Simulation summary

At the PBEsol+D3(BJ) level, In3S4 [I41/amd] shows a N(E) within ~0.4 eV of E_F of 0.334 states/eV per atom.
According to DFT (LDA), a bismuth atom occupying a tellurium lattice site (Bi_{Te}) (site 1 of 5) in Cd6STe5 [P3m1] (substituted fraction x = 1/15) (remark: doubtful: the moment doesn't fit the electron count, so bands are partly filled on this k-mesh) has a net magnetic moment of the simulation cell (spin only) of 0.556 μB and a largest atomic spin magnetic moment of 0.228 μB.
At the DFT (PBEsol) level, a tungsten atom occupying a tantalum lattice site (W_{Ta}) in Ta4CuTe4Se4 [I-4m2] (substituted fraction x = 1/8) shows a N(E) within ~0.4 eV of E_F of 0.517 states/eV per atom.
According to MS-PBEl, a gallium atom occupying an antimony lattice site (Ga_{Sb}) in AmSb [R-3m] (substituted fraction x = 1/14) (remark: doubtful: it includes the strain energy of another functional's geometry) has a substitution energy of 1.7 eV.